amorphous In-Ga oxide (In:Ga = 1:5), In atom (neighbours O at 2.06, 2.10, 2.18, 2.20, 2.28 and 2.41 Å; nearest metal Ga at 2.96 Å; 4.02 Å from the defect) at an O vacancy (charge +1; the missing O was bonded to 3 Ga; nearest metals Ga at 1.7 Å, Ga at 1.9 Å, Ga at 2.2 Å, Ga at 3.4 Å and Ga at 3.5 Å) | DFT-r2SCAN (remark: a learned potential made the glass; this form is never the stable one in HSE06) | atomic s spin population ρs in the PAW sphere: 0.003 electrons | on-site p spin magnetisation within the PAW radius: 0.002 electrons | d spin density integrated over the atom's PAW sphere: 0.001 electrons
amorphous 5:1:3 indium-gallium-zinc oxide, In atom (with a share of the trapped electrons; neighbours O at 2.16, 2.21, 2.33, 2.34 and 2.46 Å; nearest metal In at 2.84 Å; 3.48 Å from the defect) at interstitial H (charge -1; as a hydroxyl; nearest metals Zn at 2.5 Å, Zn at 2.6 Å, Zn at 2.6 Å, In at 2.9 Å and In at 2.9 Å) | LAK ΔSCF on r2SCAN geometries (remark: not checked against measurements; a learned potential made the glass; metals trap two of the electrons, and in HSE06 such forms are almost never as stable as charge +1; includes a lasting rearrangement of the glass; without the cell's charged background, about 0.2 eV higher per unit of positive charge) | In 3d binding energy relative to the average for indium in the defect-free film: -0.06 eV
near-interface Ge dangling bond with three Ge–Si back bonds in the SiO2/unstrained Si0.75Ge0.25(001) system, 0.5 Å into the Si0.75Ge0.25 from interface 2, total charge 0, reaction: Ge• + H2 → Ge-H + H | RPBE (remark: one path at one site in one model; the end was held apart, and is no minimum; a doubtful saddle; no saddle lies above both ends; the same calculation in HSE06 missed its lab check) | reverse barrier: 0.00 eV
clean (110) surface of molybdenum, Si atom (in C5H15N2Si; bonded to 2 N and C, and to 2 Mo of the surface) of reacted SiMe2(NMe2)2 (split into C5H15N2Si (on Mo) and CH3 (on Mo)), surface coverage 0.89 nm⁻² | r2SCAN ΔSCF on r2SCAN+rVV10 geometries (remark: its lab check passed, but had no case like this; other products may be lower) | silicon 2p3/2 electron binding energy below the Fermi level after calibration against a single experimental peak: 100.31 eV
bare Si(100), with buckled dimers (p(2×2)), Si atom (in I2Si; bonded to 2 I, and to Si of the surface) of reacted SiI4 (split into I2Si (on Si) and 2 × I (on Si)), coverage 0.85 per nm² | r2SCAN ΔSCF on r2SCAN+rVV10 geometries (remark: not checked against measurements; other products may be lower) | Si 2p3/2 chemical shift referenced to the silicon atom bonded to 4 I in the free SiI4 molecule: -3.13 eV | Si 2p3/2 XPS shift due to initial-state effects, relative to Si with 4 bonded I neighbors in SiI4 vapor: -1.46 eV | core-hole screening part of the Si 2p3/2 CLS relative to Si coordinated to 4 I in an isolated SiI4 molecule: -1.67 eV
ferroelectric orthorhombic zirconia, aluminum at an interstitial site | DFT-r2SCAN | nearest-neighbor Al-O distance (charge state +3): 1.81 Å | nearest-neighbor Al-O distance (charge state +1): 1.79 Å | nearest-neighbor Al-O distance (charge state 0): 1.81 Å | nearest-neighbor Al-O distance (charge state -1): 1.82 Å
adsorbate-free β-Ga2O3(010), surface Ga atom (bonded to 3 O, and to O of the adsorbate; 0.1 Å below the adsorbate-free surface's top heavy atom; Ga-O 1.76 to 1.87 Å, Ga-adsorbate O 1.92 Å) beside reacted acetic acid (split into C2H3O2 (on Ga) and H (on O)), surface coverage 0.73 nm⁻² | PBEsol ΔSCF on r2SCAN+rVV10 geometries (remark: its lab check passed, but had no case like this; the surface is metastable, as it has a lower form; its calibration, in a metal, may not carry over; other products may be lower) | BE(Ga 2p3/2) relative to E_vac of the surface prior to adsorption (single-line experimental calibration): 1122.84 eV
Si(001)/SiO2/ZrO2 stack, O atom (bonded to 1 Si at 1.60 Å and 1 Zr at 1.97 Å with an angle of 144°; 0.4 Å into the amorphous SiO2 from the SiO2/ZrO2 interface nearest the channel's lower face) in a stack | DFT-HSE06 (remark: one small model of the interface) | ground-state O partial charge from intrinsic atomic orbitals: -0.86 e
thermal ALD of NiSi on Ni/Si-terminated NiSi(111) from NiCp2, then SiH3Cl, doses: 10 Pa for 2 s then 100 Pa for 10 s, with 5 s purges | a mean-field microkinetic model on rev-vdW-DF2 (worse than guessing on published processes) (remark: this model missed its lab check; the model has no sink for the precursor's carbon, so any that stays limits growth; no growth of NiSi, with solid C favoured; that may be false, as this functional puts deposition too far uphill; not yet steady) | net Ni loading per cycle at T = 200 °C: 0.00 atoms/nm² | net Si loading per cycle at T = 200 °C: 0.049 atoms/nm²
substitutional In atom in the top layer of Rh(111) | r2SCAN+rVV10 on rescaled rev-vdW-DF2 geometries (remark: the same calculation in rev-vdW-DF2 missed its lab check on pure metals; the slab may have a lower magnetic state) | substitution energy of In for Rh (In referenced to gas-phase InH3 minus 3/2 H2, Rh to solid Rh): -3.83 eV | energy of the impurity at this site relative to the same kind of site 4.3 Å deep (negative means more stable here): -1.55 eV
a shorted capacitor of tetragonal (P4mm) KNbO3 (001) between Ir(001) electrodes, 17 cation planes thick, ending in KO, fcc Ir strained to fit the film, abrupt single-domain model, planes counted from the interface that the polarization points away from | r2SCAN+rVV10 (remark: not checked against measurements) | out-of-plane polar offset Δz(cation–anion) at cation plane 1: 0.46 Å | out-of-plane polar offset Δz(cation–anion) at cation plane 2: 0.07 Å | out-of-plane polar offset Δz(cation–anion) at cation plane 3: 0.11 Å | out-of-plane polar offset Δz(cation–anion) at cation plane 4: 0.13 Å | out-of-plane polar offset Δz(cation–anion) at cation plane 5: 0.08 Å | out-of-plane polar offset Δz(cation–anion) at cation plane 6: 0.13 Å
tetragonal (P42/nmc) HfO2 with Sr on 6.25% of the cation sites and compensating vacancies on 3.12% of the O sites, clamped to the polar phase's (111) plane at -2% biaxial strain, in its own lowest orientation, one quasi-random Hf30Sr2O62 cell | DFT-PBEsol (remark: not checked against measurements; the tetragonal cell is distorted, and is tetragonal only on average) | ε∞ (mean): 5.01